Calculated properties

InGaZnO4 (amorphous, quench rate = 270 K/ps), In atom (bonded to 6 O; 3.32 Å from the defect) at an O vacancy (charge +2; the missing O was bonded to 1 In and 2 Zn; nearest metals Zn at 1.9 Å, Zn at 2.3 Å, In at 2.4 Å, Zn at 3.3 Å and In at 3.3 Å) by LAK on r2SCAN geometries (remark: such values missed their lab check, which had only other elements; a learned potential made the glass) → C_Q(¹¹⁵In) 159 MHz